PBEsol predicts that orthorhombic B₃As₂Sb (Imm2, No. 44) (under biaxial strain of +1.2% in the (010) plane) (remark: doubtful) has an average electronic part of the relative permittivity of 10.69, a direction-averaged lattice contribution to the thermal conductivity at 300 K of 245.2 W m⁻¹ K⁻¹, an orientation-averaged phonon thermal conductivity at 300 K for isotopically pure material of 296.2 W m⁻¹ K⁻¹ and a long-wavelength refractive index n_∞ averaged over polarisation directions of 3.270.

r2SCAN+D3(BJ) gives monoclinic InSiS₃ (C2/m, No. 12) an average electronic part of the relative permittivity of 6.074 and a long-wavelength refractive index n_∞ averaged over polarisation directions of 2.465.

r2SCAN+D3(BJ)-ATM predicts that RaSrSeTe (R3m) has an average electronic part of the relative permittivity of 5.019, a long-wavelength refractive index n_∞ averaged over polarisation directions of 2.240 and a birefringence Δn (n_e − n_o) of 0.010.

PBEsol gives Lu2ScF9 (R-3) an average electronic part of the relative permittivity of 2.590, a long-wavelength refractive index n_∞ averaged over polarisation directions of 1.609 and a birefringence Δn (n_e − n_o) of 0.004.